Calculated properties

- LaNi₂P₂ (space group I4/mmm): MS2 density of electronic states g(E) within roughly 0.2 eV on either side of the Fermi level 0.380 states/eV per atom
- L12 Pd₃Pt (space group Pm3̄m): PET-OMAD-S (machine-learned potential) ΔHf -0.03 eV/atom
- CaC2-type LaC₂, B(C), 1 in every 16 substituted: DFT (r2SCAN) ΔE_sub 0.85 eV
- ReGe₂ (space group C2/m): SevenNet-0 (machine-learned potential) atomic volume 16.4 Å3/atom